ωB97M-V/C-PCM//B3LYP-D4 gives the aqueous reaction HOCl + SiH2(OH)(PH2) → HCl + SiH2(OH)(OPH2) (undissociated molecules at 1 mol/L in pure water, no explicit solvent) (remark: checked against only a few measurements) a Gibbs free energy change for the reaction at 25 °C of -320.4 kJ/mol.
r2SCAN-D4/SMD//B3LYP-D4 gives the aqueous reaction H3PO4 + Al(OH)2(OAlCl2(H2O))(H2O) → P(O)(OH)2(OAlCl2(H2O)) + Al(OH)3(H2O) (undissociated molecules at 1 mol/L in pure water, no explicit solvent) (remark: checked against only a few measurements) a Gibbs free energy change for the reaction at 25 °C of 11.0 kJ/mol.
PBE0-D3(BJ)/SMD//B3LYP-D4 predicts that the aqueous reaction HF + Al(OH)2(AsH2)(H2O) → AsH3 + AlF(OH)2(H2O) (undissociated molecules at 1 mol/L in pure water, no explicit solvent) (remark: checked against only a few measurements; the continuum hydrates HF too weakly) has a Gibbs free energy change for the reaction at 25 °C of -128.6 kJ/mol.
ωB97M-V/C-PCM//B3LYP-D4 predicts that the transformation of HF plus SiF₃(CH₂NH₂) into CH₃(NH₂) plus SiF₄ under aqueous conditions (1 mol dm⁻³ in pure water, undissociated forms, no explicit solvent) (remark: checked against only a few measurements) has a Gibbs free energy change for the reaction at 25 °C of -115.6 kJ/mol.
r2SCAN-D4/SMD//B3LYP-D4 gives the transformation of HF plus Si(OH)₂(OSiH₃)(CH₂NH₂) into SiF(OH)₂(CH₂NH₂) plus SiH₃(OH) under aqueous conditions (1 mol dm⁻³ in pure water, undissociated forms, no explicit solvent) (remark: checked against only a few measurements; the continuum hydrates HF too weakly) a Gibbs free energy change for the reaction at 25 °C of -33.8 kJ/mol.
DLPNO-CCSD(T)/CBS//B3LYP-D4 plus ωB97M-V/SMD solvation gives the solution reaction HF + Si(OH)₃(Si(GeH₃)₂(SiH₃)) → SiF(OH)₃ + SiH(GeH₃)₂(SiH₃) (solvent: water) (1 mol dm⁻³ in pure water, undissociated forms, no explicit solvent) (remark: checked against only a few measurements; the continuum hydrates HF too weakly) a Gibbs free energy change for the reaction at 25 °C of -147.4 kJ/mol.
ωB97M-V/SMD//B3LYP-D4 gives the solution reaction HF + Sn(OH)₃(OSnF₂(OH)) → SnF₃(OH) + Sn(OH)₄ (solvent: water) (1 mol dm⁻³ in pure water, undissociated forms, no explicit solvent) (remark: checked against only a few measurements; the continuum hydrates HF too weakly) a Gibbs free energy change for the reaction at 25 °C of -24.2 kJ/mol and an electronic reaction energy of 0.2 kJ/mol.
ωB97M-V/C-PCM//B3LYP-D4 gives the aqueous reaction SiH3(NH2) + H2O → SiH2(OH)(NH2) + H2 (undissociated molecules at 1 mol/L in pure water, no explicit solvent) (remark: checked against only a few measurements) a Gibbs free energy change for the reaction at 25 °C of -88.9 kJ/mol.
LC-ωPBE-D3(BJ)/SMD//B3LYP-D4 gives the aqueous reaction SiF3(SbH2) + H2O2 → SiF3(OSbH2) + H2O (undissociated molecules at 1 mol/L in pure water, no explicit solvent) (remark: checked against only a few measurements) a Gibbs free energy change for the reaction at 25 °C of -428.0 kJ/mol.
LC-ωPBE-D3(BJ)/SMD//B3LYP-D4 gives the transformation of NH₂OH plus Ge(SiH₃)₄ into Ge(ONH₂)(SiH₃)₃ plus SiH₄ under aqueous conditions (1 mol dm⁻³ in pure water, undissociated forms, no explicit solvent) (remark: checked against only a few measurements) a Gibbs free energy change for the reaction at 25 °C of 33.3 kJ/mol.
LC-ωPBE-D3(BJ)/SMD//B3LYP-D4 gives the transformation of HF plus SiF₃(PH₂) into SiF₄ plus PH₃ under aqueous conditions (1 mol dm⁻³ in pure water, undissociated forms, no explicit solvent) (remark: checked against only a few measurements; the continuum hydrates HF too weakly) a Gibbs free energy change for the reaction at 25 °C of -92.6 kJ/mol.
ωB97M-V/SMD//B3LYP-D4 gives the reaction H₃PO₄ + Si(OH)₃(OSiF(OH)₂) → Si(OH)₃(OP(O)(OH)₂) + SiF(OH)₃ in aqueous solution (1 mol dm⁻³ in pure water, undissociated forms, no explicit solvent) (remark: checked against only a few measurements) a Gibbs free energy change for the reaction at 25 °C of 9.3 kJ/mol and an electronic reaction energy of 8.3 kJ/mol.
LC-ωPBE-D3(BJ)/SMD//B3LYP-D4 predicts that the aqueous reaction H3PO4 + Ti(OH)(OSiH3)3 → Ti(OH)(OSiH3)2(OP(O)(OH)2) + SiH3(OH) (undissociated molecules at 1 mol/L in pure water, no explicit solvent) (remark: checked against only a few measurements) has a Gibbs free energy change for the reaction at 25 °C of 4.1 kJ/mol.
ωB97M-V/SMD//B3LYP-D4 predicts that the aqueous reaction HF + Ge(OH)(OGeOH) → GeF(OH) + Ge(OH)2 (undissociated molecules at 1 mol/L in pure water, no explicit solvent) (remark: checked against only a few measurements; the continuum hydrates HF too weakly) has a Gibbs free energy change for the reaction at 25 °C of -41.4 kJ/mol and an electronic reaction energy of -34.4 kJ/mol.
LC-ωPBE-D3(BJ)/SMD//B3LYP-D4 predicts that the transformation of HF plus GeH(OH)(SiH₃)₂ into H₂O plus GeHF(SiH₃)₂ under aqueous conditions (1 mol dm⁻³ in pure water, undissociated forms, no explicit solvent) (remark: checked against only a few measurements; the continuum hydrates HF too weakly) has a Gibbs free energy change for the reaction at 25 °C of -31.2 kJ/mol.
LC-ωPBE-D3(BJ)/SMD//B3LYP-D4 gives the aqueous reaction SiF2(OH)(CH3) + H2O2 → SiF2(OH)(OCH3) + H2O (undissociated molecules at 1 mol/L in pure water, no explicit solvent) (remark: checked against only a few measurements) a Gibbs free energy change for the reaction at 25 °C of -313.8 kJ/mol.
PBE0-D3(BJ)/SMD//B3LYP-D4 gives the transformation of HOCl plus SiH(OH)(SiH₃)₂ into HCl plus Si(OH)₂(SiH₃)₂ under aqueous conditions (1 mol dm⁻³ in pure water, undissociated forms, no explicit solvent) (remark: checked against only a few measurements) a Gibbs free energy change for the reaction at 25 °C of -339.5 kJ/mol.
LC-ωPBE-D3(BJ)/SMD//B3LYP-D4 gives the solution reaction HF + Ti(OH)₃(OTiF₂(OH)) → TiF₃(OH) + Ti(OH)₄ (solvent: water) (1 mol dm⁻³ in pure water, undissociated forms, no explicit solvent) (remark: checked against only a few measurements; the continuum hydrates HF too weakly) a Gibbs free energy change for the reaction at 25 °C of -25.1 kJ/mol.
ωB97M-V/SMD//B3LYP-D4 gives the transformation of SiF₃(NHCH₃) plus HF into CH₃(NH₂) plus SiF₄ under aqueous conditions (1 mol dm⁻³ in pure water, undissociated forms, no explicit solvent) (remark: checked against only a few measurements; the continuum hydrates HF too weakly) a Gibbs free energy change for the reaction at 25 °C of -50.2 kJ/mol and an electronic reaction energy of -49.6 kJ/mol.
ωB97M-V/C-PCM//B3LYP-D4 gives the solution reaction H₂O₂ + Sn(OH)₃(OSnF₂(OH)) → SnF₂(OH)(OOH) + Sn(OH)₄ (solvent: water) (1 mol dm⁻³ in pure water, undissociated forms, no explicit solvent) (remark: checked against only a few measurements) a Gibbs free energy change for the reaction at 25 °C of 17.9 kJ/mol.
PBE0-D3(BJ)/SMD//B3LYP-D4 predicts that the solution reaction HCl + Si(OH)₃(OIn(OH)₂(H₂O)) → Si(OH)₄ + InCl(OH)₂(H₂O) (solvent: water) (1 mol dm⁻³ in pure water, undissociated forms, no explicit solvent) (remark: checked against only a few measurements) has a Gibbs free energy change for the reaction at 25 °C of -80.3 kJ/mol.
r2SCAN-D4/SMD//B3LYP-D4 gives the transformation of S(O)₂(OH)(OOH) plus Si(OH)₃(GeH₃) into H₂SO₄ plus Si(OH)₃(OGeH₃) under aqueous conditions (1 mol dm⁻³ in pure water, undissociated forms, no explicit solvent) (remark: checked against only a few measurements) a Gibbs free energy change for the reaction at 25 °C of -474.9 kJ/mol.
r2SCAN-D4/SMD//B3LYP-D4 gives the aqueous reaction HF + H16Ge10 (SMILES [GeH2]1[GeH]2[GeH2][GeH]3[GeH2][GeH]1[GeH2][GeH]([GeH2]2)[GeH2]3) → H17FGe10 (SMILES [F][GeH]1[GeH2][GeH]2[GeH2][GeH]([GeH3])[GeH2][GeH]([GeH2]1)[GeH2]2) (1 mol dm⁻³ in pure water, undissociated forms, no explicit solvent) (remark: checked against only a few measurements; the continuum hydrates HF too weakly) a Gibbs free energy change for the reaction at 25 °C of 14.9 kJ/mol.
LC-ωPBE-D3(BJ)/SMD//B3LYP-D4 gives the transformation of HF plus Si(OH)₂(OSiH₃)(CH₂CH₂CH₂NH₂) into SiF(OH)₂(CH₂CH₂CH₂NH₂) plus SiH₃(OH) under aqueous conditions (1 mol dm⁻³ in pure water, undissociated forms, no explicit solvent) (remark: checked against only a few measurements; the continuum hydrates HF too weakly) a Gibbs free energy change for the reaction at 25 °C of -31.2 kJ/mol.
LC-ωPBE-D3(BJ)/SMD//B3LYP-D4 predicts that the transformation of HF plus SiH₂F(SiH₃) into SiHF₂(SiH₃) plus H₂ under aqueous conditions (1 mol dm⁻³ in pure water, undissociated forms, no explicit solvent) (remark: checked against only a few measurements; the continuum hydrates HF too weakly) has a Gibbs free energy change for the reaction at 25 °C of -102.4 kJ/mol.
LC-ωPBE-D3(BJ)/SMD//B3LYP-D4 gives the aqueous reaction H3PO4 + Sc(OH)2(NHScF2(H2O))(H2O) → ScF2(OP(O)(OH)2)(H2O) + Sc(OH)2(NH2)(H2O) (1 mol dm⁻³ in pure water, undissociated forms, no explicit solvent) (remark: checked against only a few measurements) a Gibbs free energy change for the reaction at 25 °C of -95.5 kJ/mol.
r2SCAN-D4/SMD//B3LYP-D4 gives the transformation of Br₂ plus Zn(OH)(SeH)(H₂O)₂ into ZnBr(OH)(H₂O)₂ plus SeHBr under aqueous conditions (1 mol dm⁻³ in pure water, undissociated forms, no explicit solvent) (remark: checked against only a few measurements) a Gibbs free energy change for the reaction at 25 °C of -120.7 kJ/mol.
ωB97M-V/SMD//B3LYP-D4 gives the aqueous reaction CH3C(O)OOH + H12Si6 (SMILES [SiH2]1[SiH2][SiH2][SiH2][SiH2][SiH2]1) → CH3COOH + H12OSi6 (SMILES O1[SiH2][SiH2][SiH2][SiH2][SiH2][SiH2]1) (1 mol dm⁻³ in pure water, undissociated forms, no explicit solvent) (remark: checked against only a few measurements) a Gibbs free energy change for the reaction at 25 °C of -480.3 kJ/mol and an electronic reaction energy of -486.7 kJ/mol.
r2SCAN-D4/SMD//B3LYP-D4 predicts that the reaction H₂O₂ + In(OH)₂(OInCl₂(H₂O))(H₂O) → InCl₂(OOH)(H₂O) + In(OH)₃(H₂O) in water (1 mol dm⁻³ in pure water, undissociated forms, no explicit solvent) (remark: checked against only a few measurements) has a Gibbs free energy change for the reaction at 25 °C of 49.1 kJ/mol.
PBE0-D3(BJ)/SMD//B3LYP-D4 gives the transformation of HF plus Si(OH)₂(CF₃)(OSiH₃) into SiH₃(OH) plus SiF(OH)₂(CF₃) under aqueous conditions (1 mol dm⁻³ in pure water, undissociated forms, no explicit solvent) (remark: checked against only a few measurements; the continuum hydrates HF too weakly) a Gibbs free energy change for the reaction at 25 °C of -18.9 kJ/mol.
DLPNO-CCSD(T)/CBS//B3LYP-D4 plus ωB97M-V/SMD solvation predicts that the conversion of H₃PO₄ and AlCl₂(PH₂)(H₂O) to P(O)(OH)₂(OAlCl₂(H₂O)) and PH₃ in aqueous medium (1 mol dm⁻³ in pure water, undissociated forms, no explicit solvent) (remark: checked against only a few measurements) has a Gibbs free energy change for the reaction at 25 °C of -120.3 kJ/mol.
ωB97M-V/SMD//B3LYP-D4 gives the aqueous reaction HOCl + GeH2(OH)(GeH3) → HCl + GeH2(OH)(OGeH3) (undissociated molecules at 1 mol/L in pure water, no explicit solvent) (remark: checked against only a few measurements) a Gibbs free energy change for the reaction at 25 °C of -285.9 kJ/mol and an electronic reaction energy of -290.2 kJ/mol.